Calculated properties

With r²SCAN, we obtain for Al substituting for Co at the Σ3 (112)[1-10] symmetric tilt grain boundary in fluorite CoSi2 (substituting on the most open Co site, one solute atom per 1.04 nm²) (remark: not checked against measurements) an E_seg relative to a substitutional site in bulk CoSi2 (negative if bound) of -0.31 eV.
Calculations on Cu substituting for Co at the coincidence interface of Si-terminated CoSi2(111) with N-terminated WC-type TaN(0001) (substituting on the most compressed Co site, one solute atom per 0.86 nm², matched at 7:12 surface cells, rotated by 10.9°, TaN strained by -2.2% and -2.2%) with r²SCAN (remark: not checked against measurements; an idealized interface, with no sites tried inside the TaN; a lower structure may exist; the clean interface may be only metastable) yield an E_seg relative to a substitutional site in bulk CoSi2 (negative if bound) of 0.23 eV.
With r²SCAN, we obtain for Al substituting for Co at the coincidence interface of Si-terminated CoSi2(111) with β-Si3N4(0001) (one solute atom per 0.49 nm², matched at 4:1 surface cells, rotated by 0°, Si3N4 strained by -1.2% and -1.2%) (remark: not checked against measurements; an idealized interface, with no sites tried inside the Si3N4) a lowest segregation energy, referenced to a substitutional site in bulk CoSi2 (negative values favour segregation) of -1.18 eV.